At the r2SCAN level, orthorhombic ordered Mg0.25Cd0.75Te (space group Pmm2) shows a computed E_gap of 1.57 eV.
At the PBEsol level, tetragonal CaKRbH4 (space group I4mm) (sheared by +1.8% between the [001] and [100] axes) shows an ε_s of 12.9.